{"formula": "a Si dangling bond (backed by three O) near the interface of SiO2 on Si(110)", "case": "4.3 Å into the amorphous SiO2 from interface 2, total charge 0, reaction: Si• + H2O → Si-OH + H", "xc": "r²SCAN+rVV10", "remark": "one path at one site in one model; an end point may not be fully relaxed; the path dips below its end; not checked against measurements", "reaction energy (final less initial state) [eV]": -0.45}
{"formula": "regular Si–O bond near the interface of a HfO₂/SiO₂/Si₀.₇₅Ge₀.₂₅(001) stack (Si₀.₇₅Ge₀.₂₅ strained to Si)", "case": "1.7 Å into the amorphous SiO2 from interface 1, the upper (001) face of Si0.75Ge0.25 against SiO2, total charge 0, reaction: among the atoms of Si-O + H2, a step that breaks Hf-H and H-H and forms O-H and Si-H", "xc": "r²SCAN+rVV10", "remark": "one path at one site in one model; not checked against measurements", "reaction energy (final less initial state) [eV]": 2.01}